Simulation summary

Q: What does DFT (r2SCAN) give for an antimony-on-tellurium substitution (next to 4 Tl and 2 Zr) in Tl4ZrTe4 [C2/m] (1 of 12 replaced) (remark: doubtful)?
A: The ΔE_sub is 1.49 eV.

Task: estimate the DFT (PBEsol) result for an arsenic-on-selenium substitution in Ag2CdSiS3Se [Cm] (1 of 4 replaced).
Answer: ΔE_sub 1.40 eV

Task: estimate the PBEsol+D3(BJ) result for the (001) surface of AlP [P42/mnm] (3.9 Å film).
Answer: ionization potential (IP) 6.19 eV

Task: estimate the DFT (PBEsol) result for Hf3Zr3Zn2O2 [Cm].
Answer: density of states N(E) averaged over approximately E_F ± 0.4 eV 0.660 states/eV per atom, arithmetic mean of the Voigt and Reuss shear moduli 81.55 GPa, VRH Young's modulus 207.5 GPa, maximum phonon frequency at Γ (simulation cell) 461.4 1/cm, excess enthalpy over a mechanical mixture of Cmcm Zr3ZnO and Cmcm Hf3ZnO -0.033 meV per atom and Poisson's ratio ν_H in the Hill approximation 0.272

Q: What does GW (G₀W₀@HSE06) give for a two-dimensional (2D) nanosheet of In2TeSe [P-3m1] (2 ML)?
A: The computed minimum direct band gap is 2.206 eV.

Task: estimate the optB86b-vdW+SOC result for the (0001) surface of UPt3 [P63/mmc] (9.9 Å film).
Answer: net magnetic moment μ 0.26 μB per atom

Task: estimate the DFT (r2SCAN) result for Nb2Rh (100) [I4/mcm] (9.3 Å thick layer).
Answer: electron work function 3.84 eV

Q: What does SOGGA give for TaNi7As2 (100) [I4/mmm] (7.3 Å thick layer)?
A: The density of states N(E) averaged over approximately E_F ± 0.2 eV is 0.641 states/eV per atom.

Task: estimate the DFT (PBEsol) result for VNi (110) [P4/mmm] (10.6 Å thick layer).
Answer: density of states N(E) averaged over approximately E_F ± 0.2 eV 1.176 states/eV per atom

Q: What does MS-B86bl give for Ce2TeSeF2 [P4mm]?
A: The cell volume per atom is 21.8 Å³ per atom.

Q: What does MS0 give for a cobalt-on-zinc substitution (site 2 of 5) in ZnS [Cm] (1 of 15 replaced) (remark: doubtful: it includes the strain energy of another functional's geometry)?
A: The ΔE_sub is 0.42 eV.

Task: estimate the vdW-DF-cx result for Ba3LaO4 (010) [C2/m] (7.5 Å thick layer).
Answer: density of states N(E) averaged over approximately E_F ± 0.2 eV 0.424 states/eV per atom

Task: estimate the hybrid DFT (HSE06) result for the (100) surface of CoPtPdNi [I-4m2] (7.5 Å film).
Answer: density of states N(E) averaged over approximately E_F ± 0.2 eV 0.304 states/eV per atom, DOS spin polarization near E_F -30.22 % and maximum local spin moment 2.537 μ_B

Task: estimate the optPBE-vdW result for Br substituting for S (next to 1 Cu and 3 Ti) in Cu2CoTi3S8 [R-3m] (1 in 16) (remark: doubtful: it includes the strain energy of another functional's geometry).
Answer: ΔE_sub 0.35 eV

Q: What does DFT (LDA) give for CsRb4Br5 [Immm]?
A: The conduction-band effective mass is 0.35 m₀.

Task: estimate the DFT (r2SCAN) result for In5As2Sb3 (11-20) [R-3m] (8.2 Å thick layer) (remark: doubtful: it includes the strain energy of another functional's geometry).
Answer: surface energy γ 0.42 J/m²

Q: What does SevenNet-l3i5+D3(BJ) (machine-learned potential) give for Ba substituting for Nb in ilmenite-type LiNbO3 [R-3] (1 in 8)?
A: The ΔE_sub is 6.82 eV.

Task: estimate the DFT (LDA) result for GaAl3P2As2 (11-20) [P3m1] (3.9 Å thick layer).
Answer: conduction band minimum below the vacuum level 3.87 eV

Q: What does hybrid DFT (HSE06) give for CeTi2O6 (10-11) [P-31m] (13.0 Å thick layer)?
A: The surface energy γ is 0.72 J/m².

Task: estimate the DFT (PBEsol) result for CeBr3 (0001) [P63/m] (12.9 Å thick layer).
Answer: ionization potential (IP) 4.51 eV

Task: estimate the hybrid DFT (HSE06) result for pyrite-type SiN2 (001) (4.4 Å thick layer).
Answer: computed minimum direct band gap 4.482 eV

Task: estimate the hybrid DFT (HSE06) result for Ba3WO6 [P21/c].
Answer: computed widest gap in the density of states around E_F 4.299 eV and computed highest occupied to lowest unoccupied eigenvalue gap 4.299 eV

Task: estimate the optPBE-vdW result for a neutral germanium vacancy in Y3PtAl3Ge2 [P-62m] (27-atom supercell, referenced to the pure elements) (remark: doubtful: it includes the strain energy of another functional's geometry).
Answer: defect formation energy 1.97 eV

Q: What does DFT (PBEsol) give for a phosphorus-on-carbon substitution in ScZrSnC [P-6m2] (1 of 8 replaced)?
A: The density of states N(E) averaged over approximately E_F ± 0.4 eV is 0.346 states/eV per atom.